{"formula": "La2ThSi3O11", "sg": "Pn-3", "xc": "DFT (r2SCAN)", "volume [Å³ per atom]": 10.8}